DFT results

| Crystal | System | Theory | Remark | Reverse activation energy from the adsorbed products [eV] |
|---|---|---|---|---|
| Si(100)-(2×1):Cl with one Cl on each dimer atom | etch step (*Ge)SiCl3 + Cl(g) → *Ge• + SiCl4(g) (Cl• breaking the last Si-Ge back bond, from the Si side; once the site has reacted with 2 Cl2; Ge in place of three of the site's Si neighbours), 1.18 nm² slab cell | HSE06-D3(BJ)//r2SCAN+rVV10 | this method missed its lab check on barriers; a lower path may exist; includes the strain of a crowded layer; other bonds change too; semilocal DFT tends to lower or remove radicals' barriers | 4.87 |